Computed values

1. anatase cell of 16 TiO2 units with 1 Gd and 1 Ta occupying Ti positions, space group P1, fully optimized lattice, most stable atomic arrangement found, axes referred to ideal anatase with a ≤ b: GGA-PBEsol (remark: the same calculation in PBEsol on the r2SCAN+rVV10 structure missed its lab check) optical permittivity along a 6.36, optical permittivity along b 6.39, optical permittivity along c 5.85
2. a (110) superlattice of perovskite SrTiO3 and SrHfO3, 2 and 2 cation planes in turn, stress-free, space group Pc, pseudocubic axes a ≤ b: PBEsol on r2SCAN+rVV10 geometries (remark: this method missed its lab check) optical permittivity along a 5.15, optical permittivity along b 5.15, optical permittivity along c 4.88